At the MACE-MPA-0 (machine-learned potential) level, rhombohedral La<sub>2</sub>CoNiS<sub>6</sub> [R-3, #148] (remark: without LO-TO splitting) shows a maximum zone-center phonon frequency (no LO-TO splitting) of 276 cm^-1. At the PBE level, L12 LaSn3 [Pm-3m] (remark: without LO-TO splitting) shows a maximum zone-center phonon frequency (no LO-TO splitting) of 137 cm^-1.